r2SCAN+rVV10 run on (1-102)-oriented α-Al2O3 with 8.2 HBr/nm² adsorbed on a previously adsorbate-free surface, 1.22 nm² cell (remark: a rebuilt layer, which a real surface needn't reach; from a provisional projection) finished: mean ICOHP of the intact O–Al back bonds before modification, for surface O bonded to 1 H of the added atoms = -5.21 eV, average O-Al back-bond ICOHP after surface modification (unbroken bonds, surface O with 1 added H) = -4.11 eV